Calculated properties

Calculations on Fe7Co5PdNi in P4mm with BLYP (remark: doubtful: it includes the strain energy of another functional's geometry) yield an E_form of 0.03 eV/atom. With HISS, we obtain for a (0 1 0)-oriented orthorhombic Rh1 Y6 Zn5 surface in No. 65 (14.8 Å film) an E_vac − EF of 3.62 eV. With PET-OMat-S (machine-learned potential), we obtain for a neutral Ti vacancy in a sheet of Ti2MnTe6 (27-atom cell, from the pure elements) a ΔEf of 3.33 eV. With PET-MAD-S 1.6 (machine-learned potential), we obtain for tetragonal Ag1 Pt1 Zr4 in No. 123 a bulk elastic modulus of 103 GPa.